Li2AcPO (Cmcm) by r²SCAN => avg. Bader charge (Li) 0.85 e, avg. Bader charge (Ac) 2.00 e, avg. Bader charge (P) -2.15 e, avg. Bader charge (O) -1.55 e
Sr2ZnGa4Ge3 (P-4m2) by r²SCAN => avg. Bader charge (Sr) 1.40 e, avg. Bader charge (Zn) -0.27 e, avg. Bader charge (Ga) -0.10 e, avg. Bader charge (Ge) -0.71 e
BaYMgNbO6 (P1) by r²SCAN => avg. Bader charge (Ba) 1.55 e, avg. Bader charge (Y) 2.24 e, avg. Bader charge (Mg) 1.76 e, avg. Bader charge (Nb) 2.81 e, avg. Bader charge (O) -1.39 e
Sc5Mg4 (P6_3/mcm) by r²SCAN => avg. Bader charge (Sc) 0.72 e
PbB2Br8 (C2/c) by r2SCAN+rVV10 => avg. Bader charge (Pb) 1.23 e, avg. Bader charge (B) 1.51 e, avg. Bader charge (Br) -0.53 e
Na2LaPuO6 (P21/c) by r2SCAN+U => avg. Bader charge (Na) 0.89 e, avg. Bader charge (La) 2.19 e, avg. Bader charge (Pu) 2.76 e, avg. Bader charge (O) -1.12 e
Sr2RuRhSi2 (P-4m2) by r²SCAN => avg. Bader charge (Sr) 1.24 e, avg. Bader charge (Ru) -1.03 e, avg. Bader charge (Rh) -1.11 e, avg. Bader charge (Si) -0.17 e
CsLiPtCl6 (P312) by r2SCAN+rVV10 => avg. Bader charge (Cs) 0.90 e, avg. Bader charge (Li) 0.91 e, avg. Bader charge (Pt) 1.10 e, avg. Bader charge (Cl) -0.48 e
rocksalt terbium nitride by r²SCAN => avg. Bader charge (Tb) 1.88 e, avg. Bader charge (N) -1.88 e
Sr2FeGaO5 (Cmc2_1) by r2SCAN+U => avg. Bader charge (Sr) 1.60 e, avg. Bader charge (Fe) 1.81 e, avg. Bader charge (Ga) 1.86 e, avg. Bader charge (O) -1.37 e
FeNiCu (Imm2) by r²SCAN => avg. Bader charge (Fe) 0.39 e, avg. Bader charge (Ni) -0.24 e, avg. Bader charge (Cu) -0.15 e
Rb4AgZn3F12 (Im-3m) by r²SCAN => avg. Bader charge (Rb) 0.90 e, avg. Bader charge (Ag) 1.18 e, avg. Bader charge (Zn) 1.53 e, avg. Bader charge (F) -0.78 e
SrIrIn2 (Cmcm) by r²SCAN => avg. Bader charge (Sr) 1.36 e, avg. Bader charge (Ir) -1.54 e, avg. Bader charge (In) 0.09 e
Sc4In2O (I4/mmm) by r²SCAN => avg. Bader charge (Sc) 1.46 e, avg. Bader charge (In) -2.15 e, avg. Bader charge (O) -1.55 e
TiPd6Hg (P4/mmm) by r²SCAN => avg. Bader charge (Ti) 1.61 e, avg. Bader charge (Pd) -0.28 e, avg. Bader charge (Hg) 0.09 e
Ti8MnSi2 (Immm) by r²SCAN => avg. Bader charge (Ti) 0.81 e, avg. Bader charge (Mn) -2.22 e, avg. Bader charge (Si) -2.14 e
NaBa2ReN4 (P2_1/m) by r²SCAN => avg. Bader charge (Na) 0.85 e, avg. Bader charge (Ba) 1.46 e, avg. Bader charge (Re) 2.17 e, avg. Bader charge (N) -1.48 e
BaBi2S4 (P-6) by r2SCAN+rVV10 => avg. Bader charge (Ba) 1.50 e, avg. Bader charge (Bi) 1.35 e, avg. Bader charge (S) -1.05 e
V5W11 (P4/mmm) by r²SCAN => avg. Bader charge (V) 0.81 e, avg. Bader charge (W) -0.37 e
Ba2CoTeO6 (C2/m) by r2SCAN+U => avg. Bader charge (Ba) 1.62 e, avg. Bader charge (Co) 1.42 e, avg. Bader charge (Te) 3.38 e, avg. Bader charge (O) -1.34 e
Ba2As3O6Br (P2_1/m) by r²SCAN => avg. Bader charge (Ba) 1.64 e, avg. Bader charge (As) 1.72 e, avg. Bader charge (O) -1.28 e, avg. Bader charge (Br) -0.79 e
molybdomenite (lead selenite) by r²SCAN => avg. Bader charge (Pb) 1.49 e, avg. Bader charge (Se) 2.00 e, avg. Bader charge (O) -1.16 e
Ba6Rh2P (C2/m) by r2SCAN+rVV10 => avg. Bader charge (Ba) 0.99 e, avg. Bader charge (Rh) -2.00 e, avg. Bader charge (P) -1.94 e
SbSBr (Pnma) by r2SCAN+rVV10 => avg. Bader charge (Sb) 1.34 e, avg. Bader charge (S) -0.80 e, avg. Bader charge (Br) -0.54 e